First-principles data

DFT-r2SCAN predicts that SiPF7 (P213) has an elastic shear modulus of 3 GPa and an E of 8 GPa. DFT-r2SCAN predicts that ordered Hf0.5Zr0.5O2 (Pmma) has an elastic shear modulus of 43 GPa and an E of 121 GPa. r2SCAN+rVV10 gives RbHg3Cd3GeAs3S12 (R3) an elastic shear modulus of 12 GPa and an E of 32 GPa. r2SCAN+rVV10 gives BeSc2S4 (Fd-3m) an elastic shear modulus of 49 GPa and an E of 123 GPa. DFT-r2SCAN gives GaCoGe (F-43m) an elastic shear modulus of 44 GPa and an E of 120 GPa. DFT-r2SCAN predicts that α-cristobalite GeO2 (P41212) has an elastic shear modulus of 26 GPa and an E of 54 GPa. Experimentally, GeO2 (amorphous, glass) has a Young's modulus of 43.3 GPa. Experimentally, GeO2 (amorphous, vitreous) has a shear modulus of 18.9 GPa (77 K). DFT-r2SCAN predicts that MgSn(PO4)2 (C2/m) has an elastic shear modulus of 66 GPa and an E of 159 GPa. DFT-r2SCAN predicts that V2ThSrO8 (Pc) has an elastic shear modulus of 42 GPa and an E of 108 GPa. r2SCAN+rVV10 predicts that KBa3Hf2Nb2O12 (R-3m) has an elastic shear modulus of 111 GPa and an E of 277 GPa. DFT-r2SCAN gives Be3Ni2Si (P31m) an elastic shear modulus of 76.5 GPa and an E of 201 GPa. r2SCAN+rVV10 gives ordered Hg0.5Cd0.5Te (F-43m) an elastic shear modulus of 13 GPa and an E of 36 GPa. DFT-r2SCAN predicts that rhombohedral perovskite potassium niobate has an elastic shear modulus of 41.1 GPa and an E of 111 GPa. DFT-r2SCAN predicts that Rb4Al2O5 (P21/c) has an elastic shear modulus of 21 GPa and an E of 55 GPa. r2SCAN+rVV10 predicts that HfTaONSe2 (P21) has an elastic shear modulus of 67 GPa and an E of 177 GPa. r2SCAN+rVV10 gives In4LiP3TeS (R3m) an elastic shear modulus of 18 GPa and an E of 46 GPa. DFT-r2SCAN predicts that Ta3TiCu3O11 (C222_1) has an elastic shear modulus of 87 GPa and an E of 229 GPa. DFT-r2SCAN predicts that SmEr9Bi2Pt2Sn7Ge3O42 (P-3m1) has an elastic shear modulus of 105 GPa and an E of 268 GPa. DFT-PBEsol predicts that Ir3Mg2Dy (P-3m1) has an elastic shear modulus of 61 GPa and an E of 162 GPa. DFT-r2SCAN gives VTl3Se4 (Pnma) an elastic shear modulus of 6 GPa and an E of 16 GPa. r2SCAN+rVV10 predicts that ReWVB6 (R-3m) has an elastic shear modulus of 263 GPa and an E of 623 GPa. DFT-r2SCAN gives MgSi (P2_1/m) an elastic shear modulus of 36 GPa and an E of 92 GPa. r2SCAN+rVV10 predicts that SbNOF6 (I2_13) has an elastic shear modulus of 12 GPa and an E of 32 GPa. r2SCAN+rVV10 gives SnAl3KP4 (P3m1) an elastic shear modulus of 38 GPa and an E of 95 GPa. DFT-r2SCAN gives KCaGaNF (P4/nmm) an elastic shear modulus of 34 GPa and an E of 85 GPa.